{"formula": "In2Al3N5", "sg": "R3m", "case": "biaxially strained by -1% in the (0001) plane", "xc": "r²SCAN", "lowest optical phonon at the zone centre (negative if imaginary) [cm⁻¹]": 62.53, "mean electronic relative permittivity": 5.379, "long-wavelength refractive index (mean over directions)": 2.319}
{"formula": "GaAl4As2Bi3", "sg": "I-4m2", "xc": "PBEsol", "shear modulus (Hill average) [GPa]": 25.87, "Young's modulus (Hill average) [GPa]": 66.42, "elastic constant C11 [GPa]": 90.32, "elastic constant C12 [GPa]": 25.75, "elastic constant C13 [GPa]": 38.71, "elastic constant C33 [GPa]": 74.11}